DFT results

## monoclinic Si₂SeO₃ in C2
r2SCAN results
remark: doubtful: the cell and its end members may not have kept one structure
mixing enthalpy with respect to I4̄2d SiO₂ and I4̄2d SiSe₂: 89.77 meV/atom